Calculations on a Ga atom (bonded to 4 O at 1.81 to 1.89 Å) in amorphous InGaZnO₄ quenched at 270 K/ps (quenched, defect-free, sample ID 3) with HSE06 on r2SCAN geometries (remark: such values missed their lab check; a learned potential made the glass) yield a gallium-71 quadrupolar coupling C_Q of 15.5 MHz.